Calculated properties

formula; symmetry; system; method; result; experiment
Sc4Ag2CuAl; R-3m; (11-20) surface, 9.5 Å film; HISS; N(E) within ~0.2 eV of EF 0.500 states/eV per atom; -
InGa4As5; I-4m2; (100) surface, 6.1 Å film; DFT-HSE06; calculated VBM–CBM gap 0.7 eV; "Ga0.8In0.2As (alloy, F-43m): band gap 1.13 eV (film, 300 K, direct; epitaxial single crystal on (100) GaAs, n = 1e17-1e18 cm-3, electroreflectance)"